Simulation summary

Compound & System & Method & Remark & Ground-state q_Bader(Ti) [e] & Final-state Bader charge of Ti, including the core-hole charge [e] \\
\hline
pristine (001) facet of C54-type TiSi₂ & surface Ti atom (bonded to 8 Si, and to Cl and Ta of the adsorbate; level with the adsorbate-free surface's top heavy atom; one of 2 alike) beside reacted TaCl5 (split into Cl4Ta (on Si and Ti) and Cl (on Ti)), at a coverage of 0.64/nm² & r2SCAN on r2SCAN+rVV10 geometries & the thin slab distorts; the surface is metastable, as it has a lower form; other products may be lower & 1.33 & 0.93 \\